Pb3CdSn2Te6 in Pm / DFT-PBEsol / lattice constant a 6.340 Å / length of lattice vector b 6.337 Å / c-axis length 9.971 Å
tetragonal ordered BeZnS<sub>0.5</sub>Te<sub>1.5</sub> in P-4m2, No. 115, Be-site Au (Au<sub>Be</sub>), substituted fraction x = 1/8 / DFT (r2SCAN) / lattice constant a 4.036 Å / c-axis length 11.61 Å / average nearest-neighbor distance at the 4-coordinate dopant site 2.622 Å / relative change in volume per atom 1.670 %
cubic Pt<sub>7</sub>Cu in Fm-3m, No. 225, Cu-site Ni (Ni<sub>Cu</sub>), substituted fraction x = 1/4 / DFT (r2SCAN) / lattice constant a 7.805 Å / average nearest-neighbor distance at the 12-coordinate dopant site 2.754 Å / relative change in volume per atom -0.023 %
rhombohedral Be<sub>6</sub>NiZn in R-3m, No. 166 / DFT (r2SCAN) / lattice constant a 3.677 Å / c-axis length 18.17 Å / mass density 4.171 g/cc / mean nearest-neighbour (NN) spacing 2.187 Å / shortest nearest-neighbor distance 2.159 Å
triclinic Na<sub>2</sub>Ba<sub>2</sub>UO<sub>2</sub>S<sub>4</sub> in P-1, No. 2, O-site Cl (Cl<sub>O</sub>), substituted fraction x = 1/6 / DFT-PBEsol / lattice constant a 6.445 Å / length of lattice vector b 6.801 Å / c-axis length 6.830 Å / mean nearest-neighbor distance d<sub>NN</sub> of the dopant site 2.493 Å / relative change in volume per atom 3.233 %
4H-SnS<sub>2</sub>, Sn-site Cu (Cu<sub>Sn</sub>), substituted fraction x = 1/8 / r2SCAN+D3(BJ) / lattice constant a 3.630 Å / c-axis length 11.76 Å / average nearest-neighbor distance at the 6-coordinate dopant site 2.419 Å / relative change in volume per atom -2.912 %
rhombohedral Y<sub>3</sub>O in R-3c, No. 167, O-site Cl (Cl<sub>O</sub>), substituted fraction x = 1/8 / DFT (r2SCAN) / lattice constant a 6.252 Å / c-axis length 17.05 Å / average nearest-neighbor distance at the 6-coordinate dopant site 2.688 Å / relative change in volume per atom 3.076 %
Pd3In in Pmmn, Zn substituting for In, 1 in 8 / DFT (r2SCAN) / lattice constant a 4.595 Å / length of lattice vector b 5.805 Å / c-axis length 4.746 Å / average nearest-neighbor distance at the 12-coordinate dopant site 2.783 Å / relative change in volume per atom -1.050 %
tetragonal La<sub>5</sub>Ag<sub>4</sub>Cu in P4/mmm, No. 123 / DFT (r2SCAN) / lattice constant a 3.752 Å / c-axis length 19.19 Å / mass density 7.312 g/cc / mean nearest-neighbour (NN) spacing 3.257 Å / shortest nearest-neighbor distance 3.176 Å
A15 Mo<sub>3</sub>Ge in Pm-3n, No. 223, Ge-site Fe (Fe<sub>Ge</sub>), substituted fraction x = 1/8 / DFT-PBEsol / lattice constant a 4.903 Å / average nearest-neighbor distance at the 12-coordinate dopant site 2.718 Å / relative change in volume per atom -0.310 %
tetragonal Ba<sub>2</sub>Pd<sub>3</sub>AgSb<sub>4</sub> in P-4m2, No. 115 / DFT (r2SCAN) / lattice constant a 4.801 Å / c-axis length 10.88 Å
hexagonal YFe<sub>6</sub>Si<sub>6</sub> in P6/mmm, No. 191, Si-site Ge (Ge<sub>Si</sub>) (site 2 of 3), substituted fraction x = 1/18 / DFT (r2SCAN) / lattice constant a 4.965 Å / c-axis length 7.933 Å / average nearest-neighbor distance at the 6-coordinate dopant site 2.464 Å / relative change in volume per atom 0.638 %